We ran r²SCAN+rVV10 on the reaction N-H* + SiH2(NEt2)2 → N-SiH2(NEt2)* + HNEt2 (first ligand exchange) on AlN(10-10), with one NH2 on each top Al and one H on each top N (0.93 nm² cell) and found that its ΔE<sub>ZPE</sub> for reactant adsorption before reaction is 0.00 eV and its reaction zero-point energy change ΔZPE (infinitely separated reactants to infinitely separated products) is 0.00 eV.